Calculated properties

Calculations on a sheet of LiO2Cl [P42/ncm] (2 layers) with LDA yield a computed lowest direct band-gap energy E$_{dir}$ of 2.592 eV.